Computed values

MnAg₂AuS₄ in I-42m
functional: DFT (PBEsol)
cell volume per atom: 20.4 Å^3/atom

KNaMgTe₂ in I-4m2
functional: vdW-DF3-opt1
remark: without LO-TO splitting
highest Γ-point phonon frequency: 249 cm-1

Cu2GeS2Se in Imm2, -0.5% biaxial strain in the (001) plane
functional: DFT (PBEsol)
electronic density of states near the Fermi level (within about 0.2 eV): 0.061 states/eV per atom
energy difference ΔE with respect to the unstrained lattice: 0.279 meV per atom
avg. in-plane stress (+ = tension): -0.479 GPa

CaMgTl₂BrCl₅ in P1
functional: DFT (PBEsol)
remark: without LO-TO splitting
highest Γ-point phonon frequency: 286 cm-1

MgIn₂ZnF₆ in Fm-3m
functional: DFT (r2SCAN)
E_f: -2.59 eV/atom

antiperovskite Ti₃InN, +1.5% uniaxial strain along [001]
functional: DFT-LDA
cell volume per atom: 13.9 Å^3/atom

Ti2Ge3C5 in P3m1
functional: DFT (r2SCAN)
remark: without LO-TO splitting
highest Γ-point phonon frequency: 759 cm-1

RbTlS5 in Cm
functional: DFT (PBEsol)
bulk modulus B_0: 11 GPa

LiScCl4 in P2/m
functional: rVV10
E_f: -2.23 eV/atom

YAl₂N₃ in Cmc2₁, on the lattice of InAl2N3
functional: r2SCAN-L
calculated band gap: 2.75 eV

RbCsMgCl₄ in I4mm
functional: DFT (PBEsol)
mean clamped-ion dielectric constant: 2.726
isotropically averaged refractive index n(λ → ∞): 1.651
optical birefringence (extraordinary minus ordinary): -0.017

Cd₄HgSTe₄ in R3m
functional: DFT (r2SCAN)
remark: without LO-TO splitting
highest Γ-point phonon frequency: 265 cm-1

K₃F₂Br in Immm, +4.5% uniaxial strain along [100]
functional: DD-r2SCANH
calculated band gap: 8.42 eV

FeGeF₆ in R-3
functional: r2SCAN+rVV10
cell volume per atom: 11.7 Å^3/atom

sodium arsenide in Pm-3m
functional: r2SCAN+SOC
remark: doubtful
direction-averaged hole mass m_h (harmonic mean): 1.355 mₑ

Ti2PtSi2 in P4/mbm
functional: TPSS
electronic density of states near the Fermi level (within about 0.2 eV): 0.606 states/eV per atom